formula & system & functional & magnitude of the dipole moment [D] \\
\hline
gaseous Ge(OH)(hfac) & name: (hexafluoroacetylacetonato)(hydroxo)germanium & ωB97M-V without VV10//ωB97X-D3(BJ) & 1.17 \\